First-principles data

Calculations on the point defect Ni_Ti in rutile (TiO₂) (charge -1, spin 1/2, about C2h symmetry, nucleus: Ti with 6 O at 1.86 to 2.01 Å, 3.53 Å from the atom with the most spin, mean of 4 alike) with HSE06 hybrid DFT (remark: hardly checked against measurements for such a metal) yield an A_iso(⁴⁷Ti) of 0.40 MHz and an axial component of the ⁴⁷Ti hyperfine tensor, (A∥ − a_iso)/2 of 0.29 MHz.